Q: What does DFT (LDA) give for BaAu2BP (I4mm)?
A: The DOS near E_F (about ±0.2 eV) is 0.295 states/eV per atom.

Task: estimate the r2SCAN+rVV10 result for Z-phase TaCrN (P4/nmm).
Answer: volume 11 Å3/atom

Q: What does DD-r2SCANH give for Ruddlesden-Popper Ba2SnO4 (I4/mmm) (+4.5% uniaxial strain along [100])?
A: The computed energy band gap is 5.1 eV.

Task: estimate the r2SCAN+SOC result for LaCu2B2C (I4/mmm).
Answer: DOS near E_F (about ±0.2 eV) 0.342 states/eV per atom